ZrTiN$_{2}$ (P$\bar{3}$m1) / r2SCAN / atomic volume: 11 Å^3/atom